Formula; Symmetry; Case; Theory; Remark; Substitution energy E_sub [eV]
Sn5Te7; P-3m1, #164; Br incorporated on the Te sublattice (site 1 of 4), 1/21 substitution; HSE06 hybrid DFT; doubtful: it includes the strain energy of another functional's geometry; -0.67
Hf3GaN2; P63/mmc, #194; S incorporated on the N sublattice, 1/16 substitution; r2SCAN+SOC; doubtful: it includes the strain energy of another functional's geometry; 2.35
TiAl3; C2/m, #12; Nb incorporated on the Ti sublattice, 1/9 substitution; MACE-MPA-0 (machine-learned potential); -; 0.14
Nb2Pd9Bi; P4/mmm, #123; Sc incorporated on the Nb sublattice, 1/4 substitution; DFT (PBEsol); -; -2.30
Zn5S3Te2; R3m; P substituting for S (site 3 of 3), 1 in 12; r2SCAN+D3(BJ); -; 1.72
Y2Pt; Pnma, #62; Zn incorporated on the Pt sublattice, 1/8 substitution; r2SCAN meta-GGA; -; 2.36
Ca2Zn4InGa3; P-4m2, #115; Sn incorporated on the In sublattice, 1/4 substitution; r2SCAN+D3(BJ); doubtful; 0.10
δ′-Ti2N; I41/amd, #141; W incorporated on the Ti sublattice, 1/20 substitution; DFT (PBEsol); -; 1.56
LiFeW2O8; C2/c; Ni substituting for Fe, 1 in 4; r2SCAN+rVV10; "not the ground state; doubtful: it includes the strain energy of another functional's geometry"; 2.09
cubic Cu3N; -; Sc incorporated on the Cu sublattice, 1/24 substitution; HSE06 hybrid DFT; doubtful: it includes the strain energy of another functional's geometry; -0.42
FePt5; P-62m, #189; Zn incorporated on the Fe sublattice, 1/6 substitution; PET-OMat-S (machine-learned potential); -; -0.34
Zr3Te2; I4/mmm, #139; Br incorporated on the Te sublattice, 1/10 substitution; DFT-LDA; doubtful: it includes the strain energy of another functional's geometry; -0.37
ZrNi4In; F-43m; Pd substituting for Ni, 1 in 16; SOGGA; -; -0.07
Zr4BN2; P21/m, #11; As incorporated on the N sublattice, 1/8 substitution; PET-OMat-S (machine-learned potential); -; 3.29
Rb2AgBiCl6; I4/m, #87; Se incorporated on the Cl sublattice (4-fold site), 1/18 substitution; MACE-MPA-0+D3(BJ) (machine-learned potential); -; 2.23
Cd3Hg2SeTe4; R3m, #160; Cl incorporated on the Te sublattice (next to 1 Cd and 3 Hg), 1/16 substitution; r2SCAN meta-GGA; -; -0.15
B2 CsAu; -; Hg incorporated on the Au sublattice, 1/16 substitution; DFT (PBEsol); doubtful; 0.09
CdSn7O8; P4mm, #99; Li incorporated on the Sn sublattice (site 1 of 7), 1/14 substitution; HSE06+D3(BJ); -; -1.03
Cd2ZnSSe2; Cmc21, #36; Cu incorporated on the Zn sublattice, 1/6 substitution; r2SCAN+D3(BJ); doubtful: it includes the strain energy of another functional's geometry; 1.96
Zn3Ga2Se6; R3, #146; S incorporated on the Se sublattice (site 1 of 4), 1/18 substitution; MACE-MPA-0 (machine-learned potential); -; -0.16
BaGe7P12; R-3, #148; As incorporated on the P sublattice (site 1 of 2), 1/24 substitution; r2SCAN+rVV10; -; 0.08
SC16 GaAs; -; Bi incorporated on the As sublattice, 1/16 substitution; WC; doubtful: it includes the strain energy of another functional's geometry; 0.83
scheelite-type BaMoO4; -; Ge incorporated on the O sublattice, 1/16 substitution; DFT (PBEsol); -; 6.72
Ta3Sn; Pm-3n, #223; Sb incorporated on the Ta sublattice, 1/24 substitution; DFT (PBEsol); -; 0.84
TiTaC2; I41/amd, #141; Si incorporated on the C sublattice, 1/16 substitution; DFT (PBEsol); -; 3.59
L12-ordered Au3Cu; -; Rh incorporated on the Au sublattice, 1/24 substitution; r2SCAN-L; doubtful: it includes the strain energy of another functional's geometry; 0.12
LiLa2FeO6; R-3, #148; Pt incorporated on the Fe sublattice, 1/4 substitution; DFT (PBEsol); not the ground state; 3.07
YPdAs; P31m, #157; Al incorporated on the As sublattice (next to 3 Pd and 6 Y), 1/9 substitution; r2SCAN+D3(BJ); doubtful; 2.45
Be2ZnTe3; Cc, #9; Al incorporated on the Zn sublattice, 1/6 substitution; r2SCAN+SOC; doubtful: it includes the strain energy of another functional's geometry; 1.71
Al2O3; Pbcn, #60; As incorporated on the Al sublattice, 1/16 substitution; HSE06 hybrid DFT; -; 7.08
Ti2Ni; Fd-3m, #227; La incorporated on the Ti sublattice (14-fold site), 1/16 substitution; N12; doubtful: it includes the strain energy of another functional's geometry; 1.50
YIrSi3; I4mm; Ge substituting for Si (5-fold site), 1 in 15; DFT (PBEsol); -; 0.34